Calculated properties

formula & space group & case & method & remark & result \\
\hline
aqueous cleavage of the Si-H bond of SiH(SiH3)2-H (a cluster model of silicon) by HF with HCl & - & direct reaction with 1 M pre-associated etchant without forming an adduct, 3 extra explicit solvent waters & ωB97M-V/C-PCM//B3LYP-D4 & this method missed its lab check; the change with temperature is unreliable & log10(k$_{Eyring}$/s⁻¹) per bond at 80 °C with 1 mol/L pre-associated etchant -4.0 \\
a-In–Ga–Zn–O with cation ratio In:Ga:Zn = 1:3:2 & - & Zn atom (bonded to 4 O at 1.87 to 2.17 Å), defect-free quenched configuration #3 & DFT (r2SCAN) & such values missed their lab check; a learned potential made the glass & ⁶⁷Zn NMR quadrupolar coupling parameter C_Q 28.2 MHz; electric field gradient asymmetry parameter 0.66 \\
a-In–Ga–Zn–O with cation ratio In:Ga:Zn = 2:1:3 & - & O atom (bonded to 2 In and 2 Ga at 1.99 to 2.33 Å), defect-free quenched configuration #1 & HSE06 on r2SCAN geometries & such values missed their lab check; a learned potential made the glass & nuclear quadrupole coupling constant C_Q of ¹⁷O 1.45 MHz \\
dipolar dissociation (DD) channel e⁻ + AlHI$_2$ → I⁻ + [AlHI]⁺ + e⁻ (gas phase) & - & - & r2SCAN-D4//ωB97X-D3(BJ) & not checked against measurements & thermodynamic energy threshold E$_{thr}$ at 0 K 7.66 eV \\
ZnO (P63mc) at a doping level of 2.6×10²¹ cm⁻³ (6.25% substitution of Zn by Si) & - & neutral dopants in a periodic supercell, undoped r2SCAN lattice parameters, without SOC & LAK on r2SCAN geometries & the same calculation in HSE06 missed its lab check & conductivity effective mass along c (pristine host, rigid-band model, same electron density) 0.669 m0; optical effective mass normal to c of the undoped host at the same electron density in the rigid-band approximation 0.711 m0 \\
ZnO & - & Al$_\text{Zn}$-Sn$_\text{Zn}$ pair, q = +1 & DFT (r2SCAN) & such values missed their lab check, which had only other elements & Zn 2p binding energy shift relative to defect-free bulk in the initial-state approximation (single atom 2.7 Å from the defect centre) 0.60 eV; initial-state Zn 2p BE shift vs. the perfect crystal (avg. of 2 atoms, 2.9 Å from defect center) 0.77 eV; Zn 2p BE(defective) − BE(pristine), initial state only, 3-atom mean for the lower-valued of 2 kinds of site at 4.1 Å from the defect centre 0.53 eV; Zn 2p BE shift vs. defect-free bulk in the initial-state approximation (single atom 4.1 Å from the defect centre, higher-valued of 2 environments at this distance) 0.61 eV; initial-state Zn 2p BE shift vs. the perfect crystal (avg. of 2 atoms, 4.6 Å from defect center) 0.45 eV \\
Si(001)-2x1:H & - & reaction SiHCl(g) + H* → SiH2Cl* (insertion in a surface bond) at a surface Si atom, 2.36 nm² surface cell & transition-state theory on HSE06-D3(BJ)//r2SCAN+rVV10 & not checked against measurements & common logarithm of the rate constant in s⁻¹ for the adsorbed reactant to cross the barrier at 400 °C 10.6; common logarithm of the rate constant in s⁻¹ for the adsorbed reactant to cross the barrier at 600 °C 11.1; common logarithm of the rate constant in s⁻¹ for the adsorbed reactant to cross the barrier at 800 °C 11.4; common logarithm of the rate constant in s⁻¹ for the adsorbed reactant to cross the barrier at 1000 °C 11.6 \\
dissociative ionization of gas-phase TaCl$_3$Br$_2$ by electron impact to give TaCl$_2$Br$_2$⁺ + Cl + 2e⁻ & - & - & B2GP-PLYP-D3(BJ)//ωB97X-D3(BJ) & not checked against measurements & thermodynamic energy threshold E$_{thr}$ at 0 K 10.56 eV \\
amorphous Si3N4 with 4.3 NH2 and 4.3 NH per nm² & - & reaction N-H* + SiMe2Cl2 → N-SiMe2Cl* + HCl (SiMe2Cl2 = dichlorodimethylsilane), 1.16 nm² cell & optB88-vdW//r2SCAN+rVV10 & not checked against measurements; its edge-sharing tetrahedra may be unusually reactive; one patch of a glass that a learned potential made; other bonds change too; the slab has a lower form & ΔE, separated reactants → separated products -0.33 eV \\
gas-phase dissociative electron attachment e⁻ + Mo(NtBu)H → Mo(NtBu)⁻ + H & - & - & CCSD(T)//ωB97X-D3(BJ) & not checked against measurements; some of this molecule's thresholds have a large triples correction & thermodynamic energy threshold E$_{thr}$ at 0 K 2.13 eV \\
α-quartz SiO$_2$ & P3$_2$21, No. 154 & B$_\text{Si}$ defect & hybrid DFT (HSE06) & - & r$_{min}$(B–O), charge state q = +3 1.25 Å; boron displacement from the lattice site in the +3 charge state 1.19 Å; r$_{min}$(B–O), charge state q = 0 1.41 Å; boron displacement from the lattice site in the 0 charge state 0.16 Å; r$_{min}$(B–O), charge state q = -1 1.46 Å; boron displacement from the lattice site in the -1 charge state 0.04 Å \\
Lu- and Ta-codoped o-Hf$_{0.5}$Zr$_{0.5}$O$_2$ (Pca2₁), Lu at 6.25% and Ta at 6.25% of the cation sublattice & - & zero stress, single Hf$_{14}$Zr$_{14}$Lu$_2$Ta$_2$O$_{64}$ SQS, single domain, axis 1 ∥ long axis, axis 3 ∥ P (fluorite reference) & DFT (PBEsol) & not checked against measurements & piezoelectric modulus e$_{33}$ -1.41 C/m²; piezoelectric modulus e$_{31}$ -1.61 C/m²; piezoelectric modulus e$_{32}$ -1.53 C/m²; piezoelectric modulus e$_{15}$ -0.24 C/m²; piezoelectric modulus e$_{24}$ 0.74 C/m² \\
Hf$_{0.5}$Zr$_{0.5}$O$_2$, tetragonal, S.G. P42/nmc, 6.25% of cation sites occupied by Ce & - & relaxed lattice parameters and positions (zero stress), one Hf$_{15}$Zr$_{15}$Ce$_2$O$_{64}$ SQS, no configurational averaging & DFT (LDA) & the same calculation in r2SCAN+rVV10 missed its lab check & E − E_Pca2_1 23.6 meV per formula unit \\
F adsorbed on clean Al(110), coverage 26.7 nm⁻² & - & reaction F(g) → F(surface), 0.90 nm² surface cell & rev-vdW-DF2//r2SCAN+rVV10 & r2SCAN+rVV10 missed its lab check; a rebuilt layer, which a real surface needn't reach & integral reaction energy at this coverage, averaged from zero coverage -5.87 eV \\
dissociation of adsorbed OSiO into adsorbed SiO and O on the Al/Sc-terminated Al$_3$Sc(111) surface & - & - & harmonic transition-state theory on optB88-vdW//rev-vdW-DF2 & the same calculation in rev-vdW-DF2 missed its lab check on barriers & log10 of the forward rate constant in s⁻¹ at 200 °C 10.6; log10 of the forward rate constant in s⁻¹ at 300 °C 10.9; log10 of the forward rate constant in s⁻¹ at 400 °C 11.1; log10 of the reverse rate coefficient in s⁻¹ per surface site at 300 °C, for unit coverages of the reacting species 8.8 \\
an O vacancy near the interface of monoclinic HfO2(001) on amorphous SiO2 & - & 6.0 Å into the amorphous SiO2 from interface 1, total charge 0, reaction: Si-Si + H2O → Si-OH + H-Si & r2SCAN+rVV10 + transition-state theory with a kT/h prefactor & one path at one site in one model; may include a change elsewhere in the stack; not checked against measurements & log10 k$_f$ (k$_f$ in s⁻¹, ZPE-corrected) at 125 °C -8.0; log10 k$_f$ (k$_f$ in s⁻¹, ZPE-corrected) at 400 °C 0.8; base-10 logarithm of the reverse rate constant (s⁻¹) including zero-point energy at 125 °C -17.0; base-10 logarithm of the reverse rate constant (s⁻¹) including zero-point energy at 400 °C -4.6 \\
Al-site P in the Σ5 (310)/[001] symmetric tilt GB of RuAl with the CsCl structure & - & 1.18 at/nm² of solute & r2SCAN + Landauer transport & this method missed its lab check on pure metals' clean boundaries; may not be converged & excess specific resistance relative to the clean boundary 0.080 fΩ m²; specific resistance (resistance × area) 2.48 fΩ m²; R̄ 76.4 %; G/A (Landauer) 0.3084 ×10¹⁵ S/m² \\
InGaZnO$_4$ in the amorphous state & - & O atom (neighbours Zn at 2.07 Å (which has 4 O), In at 2.20 Å (5 O), In at 2.29 Å (5 O), In at 2.36 Å (5 O); 2.4 Å from the defect) at an O vacancy holding one H (charge -1; as H on metal; the missing O was bonded to 3 In; nearest metals In at 1.9 Å, In at 2.0 Å, In at 2.2 Å, Zn at 3.0 Å and In at 3.1 Å) & HSE06 on r2SCAN geometries & such values missed their lab check; a learned potential made the glass; it may ionize in a larger cell; metals trap two of the electrons, and in HSE06 such forms are almost never as stable as charge +1 & nuclear quadrupole coupling constant C_Q of ¹⁷O 4.87 MHz; electric field gradient asymmetry parameter 0.48 \\
electron-attachment-induced cleavage of vapor-phase GeF$_2$Cl$_2$ into neutral GeF$_2$Cl and the atomic chlorine anion & - & - & ωB97M-V//ωB97X-D3(BJ) & not checked against measurements & thermodynamic energy threshold E$_{thr}$ at 0 K 0.32 eV \\
first transition state in the aqueous cleavage of the Si-H bond of SiH(SiH3)2-H (a cluster model of silicon) by HF2⁻ with NH4⁺ & - & 3 further explicit waters, etchant at 1 mol/L, its parts already together, associative path; at this point: Si-F forms and 2 H transfers & B3LYP-D4/C-PCM & - & Si–H distance to the leaving group 1.485 Å; imaginary frequency (absolute value) 136 cm⁻¹; interatomic distance r(Si-F) for the developing bond 2.113 Å; angle between the incoming and leaving groups at the reaction center 83 deg \\
amorphous HfO$_2$ surface with an OH density of 6.7 nm⁻² & - & reaction Hf(NMe2)4 → HfC8H24N4(H)* (in which the surface's O-H bond parts, with what it took from the surface in brackets; Hf(NMe2)4 = tetrakis(dimethylamido)hafnium) at a full inhibitor layer of butylamine (bound by BuNH2 + OH* → C4H10N* + H2O; 4.2 per nm²), less one molecule per cell,, 1.19 nm² supercell & optB88-vdW//r2SCAN+rVV10 & not checked against measurements; one patch of a glass that a learned potential made; the top may be a constrained point on the way into the layer & TS energy relative to separated reactants -0.30 eV; ΔE$_{TS}$, inhibited minus uninhibited surface, each at its best site 1.98 eV \\
hydroxylated α-Al$_2$O$_3$ (0001) facet with bridge-bonded OH at a surface concentration of 15.3/nm² & - & Al atom (in C2H6AlO3; bonded to O and C, and to 3 O of the surface) of the adsorbed product of the step O-AlMe2* + O3 → O-AlMe(OOOMe)* (earlier: AlMe3 monomer binds at O-H and loses Me as CH4), coverage = 0.73/nm2 & PBEsol ΔSCF on r2SCAN+rVV10 geometries & its lab check passed, but had no case like this; its calibration, in a metal, may not carry over; the product may have lower forms & aluminum 2p3/2 ionisation energy referred to the adsorbate-free surface's vacuum level after calibration against a single measured line 77.27 eV \\
GaN & - & Mn$_\text{Ga}$ defect, charge +2, spin 1, about C3v symmetry, nucleus: Ga with 4 N at 1.94 to 1.96 Å, 5.53 Å from the atom with the most spin, mean of 3 alike & PBEsol on HSE06 geometries & the isotropic part lacks core polarization & isotropic hyperfine parameter a(⁶⁹Ga) 2.39 MHz; axial hyperfine coupling constant b of ⁶⁹Ga (with A∥ = a + 2b) 0.19 MHz \\
single Ag atom adsorbed on bare Ge(100) in the p(2×2) asymmetric-dimer reconstruction & - & adsorption only, no surface reaction & DFT (PBEsol) & the same calculation in r2SCAN+rVV10 missed its lab check; may include a change of the surface itself & binding energy relative to the free atom (positive = bound) 2.13 eV \\